Computed values

ScTaPd2Ge2 (R3m, No. 160) by GGA-PBE → hole mass (harmonic mean over directions) 0.791 m_e
PdFe (P-6m2, No. 187) by BLYP → volume 15 Å³ per atom
Fe2Ni3 (P-3m1, No. 164) by PET-OMat-S (machine-learned potential) → lowest optical phonon at the zone centre (negative if imaginary) -37.61 cm⁻¹
Ga2Al2P3As (Pm, No. 6), under biaxial strain of +2.4% in the (100) plane by GFN1-xTB (tight binding) → energy relative to the unstrained cell 10.84 meV/atom, mean in-plane stress, positive in tension 3.191 GPa